We ran HSE06+D3 on an ultrathin sheet of Hf1 S3 Se3 Sn2 [#146] (1 ML) and found that its cleavage energy E$_{cl}$ is 0.2 J/m².

We ran r2SCAN+rVV10 on an ultrathin sheet of Mo2 O8 W1 [#164] (1 ML) and found that its cleavage energy E$_{cl}$ is 0.6 J/m².

We ran HSE06+D3 on an ultrathin sheet of Ga1 In2 Se2 Te1 [#8] (1 ML) and found that its cleavage energy E$_{cl}$ is 0.2 J/m².

When an ultrathin sheet of Br1 Cr1 Se1 [#156] (layer count 2) is calculated with r2SCAN+rVV10, the cleavage energy E$_{cl}$ is 0.3 J/m².

When a sheet of SnP2O6F2 [P-3] (2 layers) is calculated with LDA, the cleavage energy E$_{cl}$ is 0.3 J/m².

When a sheet of Sb2AsS2 [C2/m] (2 layers) is calculated with rVV10, the cleavage energy E$_{cl}$ is 0.6 J/m².

We ran rVV10 on an ultrathin sheet of Mo1 S3 Se1 Sn1 [#12] (layer count 2) and found that its cleavage energy E$_{cl}$ is 0.5 J/m².

When an ultrathin sheet of Cl1 O1 Ti1 [#59] (layer count 2) is calculated with rev-vdW-DF2, the cleavage energy E$_{cl}$ is 0.2 J/m².